DFT results

[ωB97M(2) with measured sublimation enthalpies and rev-vdW-DF2's formation energy of the solid] reaction WCl5(g) + 9 SiH3Cl(g) → WSi2(s) + 7 SiCl2(g) + 27/2 H2(g) (remark: the same calculation in ωB97M-V missed its lab check): enthalpy of reaction at 298 K = 5.38 eV
[CCSD(T) with measured sublimation enthalpies] the reaction Rh(EtCp)(chd)(g) + 39/4 O2(g) → Rh(s) + C6H6(g) + 7 CO2(g) + 11/2 H2O(g), chd: 1,3-cyclohexadiene: enthalpy of reaction at 298 K = -43.62 eV
[CCSD(T) with measured sublimation enthalpies] reaction Ru(C6H6)(chd)(g) + 12 (CH3)2NNH2(g) → Ru(s) + 12 CH3NCH2(g) + 12 HCN(g) + 19 H2(g), chd: 1,3-cyclohexadiene: enthalpy of reaction at 298 K = 13.39 eV
[CCSD(T) with measured sublimation enthalpies and rev-vdW-DF2's formation energy of the solid] the reaction Ti(N(CH3)2)2Cl2(g) + Si3H8(g) → TiSi2(s) + 2 CH3NCH2(g) + SiCl2(g) + 5 H2(g): enthalpy of reaction at 298 K = 3.09 eV
[ωB97M(2) with measured sublimation enthalpies] reaction IrCl(CO)3(g) → Ir(s) + 1/2 Cl2(g) + 3 CO(g) (remark: the same calculation in ωB97M-V missed its lab check): enthalpy of reaction at 298 K = 2.80 eV
[ωB97M(2) with measured sublimation enthalpies and rev-vdW-DF2's formation energy of the solid] the reaction 3 Rh(acac)3(g) + 4 SiH3CH3(g) → Rh3Si4(s) + 9 CH3CCH(g) + 35/4 CH2CO(g) + 9/2 CO(g) + 12 H2(g) + 19/4 H2O(g), acac: acetylacetonate (remark: the same calculation in ωB97M-V missed its lab check): enthalpy of reaction at 298 K = 27.26 eV
[CCSD(T) with measured sublimation enthalpies] reaction Mo(N(CH3)2)4(g) + 8 O2(g) → Mo(s) + 8 CO2(g) + 12 H2(g) + 2 N2(g): enthalpy of reaction at 298 K = -34.06 eV
[ωB97M-V with measured sublimation enthalpies and rev-vdW-DF2's formation energy of the solid] reaction NiCp(NO)(g) + 2 SiH4(g) → NiSi2(s) + 2 C2H2(g) + CO(g) + 3 H2(g) + NH3(g) (remark: this method missed its lab check): enthalpy of reaction at 298 K = -1.01 eV
[CCSD(T) with measured sublimation enthalpies and rev-vdW-DF2's formation energy of the solid] reaction Pt(CH3)2(CO)2(g) + 1/2 Si2H6(g) → PtSi(s) + 2 CO(g) + 3/2 H2(g) + 2 CH3(g): enthalpy of reaction at 298 K = 1.44 eV
[ωB97M-V with measured sublimation enthalpies and rev-vdW-DF2's formation energy of the solid] reaction Ta(CH3O)5(g) + 2 SiH3CH3(g) → TaSi2(s) + 5 CO(g) + 19/2 H2(g) + 2 CH4(g) (remark: this method missed its lab check): enthalpy of reaction at 298 K = 6.68 eV
[ωB97M-V with measured sublimation enthalpies and rev-vdW-DF2's formation energy of the solid] reaction Co(acac)3(g) + 2 SiH2I2(g) → CoSi2(s) + 2 CH3CCH(g) + 3 CH2CO(g) + 3 CO(g) + 7/2 H2(g) + 4 HI(g), acac: acetylacetonate (remark: this method missed its lab check): enthalpy of reaction at 298 K = 11.66 eV
[ωB97M-V with measured sublimation enthalpies and rev-vdW-DF2's formation energy of the solid] the reaction Ir(acac)3(g) + AlH3(N(CH3)3)(g) → IrAl(s) + 6 C2H4(g) + 3 HCHO(g) + HCN(g) + 2 CO(g) + H2O(g), acac: acetylacetonate (remark: this method missed its lab check): enthalpy of reaction at 298 K = 6.43 eV
[ωB97M-V with measured sublimation enthalpies and rev-vdW-DF2's formation energy of the solid] the reaction MoF6(g) + 7/4 Si2H6(g) → MoSi2(s) + 3/2 SiF4(g) + 21/4 H2(g) (remark: this method missed its lab check): enthalpy of reaction at 298 K = -10.72 eV
[ωB97M-V with measured sublimation enthalpies and rev-vdW-DF2's formation energy of the solid] reaction Ti(N(CH3)2)3Cp(g) + 1/2 [AlCl3]2(g) + 7/2 H2(g) → TiAl(s) + CpH(g) + 3 HN(CH3)2(g) + 3 HCl(g) (remark: this method missed its lab check): enthalpy of reaction at 298 K = 4.57 eV
[ωB97M(2) with measured sublimation enthalpies and rev-vdW-DF2's formation energy of the solid] reaction Ru(dmbd)(CO)3(g) + 6 Al(C2H5)3(g) → RuAl6(s) + dmbd(g) + 9 C2H4(g) + 9 C2H6(g) + 3 CO(g), dmbd: 2,3-dimethylbutadiene (remark: the same calculation in ωB97M-V missed its lab check): enthalpy of reaction at 298 K = 1.66 eV
[ωB97M(2) with measured sublimation enthalpies and rev-vdW-DF2's formation energy of the solid] reaction Ta(N(CH3)2)5(g) + 3 Al(C2H5)3(g) → Al3Ta(s) + 5 CH3NCH2(g) + 9/2 C2H4(g) + 9/2 C2H6(g) + 5/2 H2(g) (remark: the same calculation in ωB97M-V missed its lab check): enthalpy of reaction at 298 K = 6.22 eV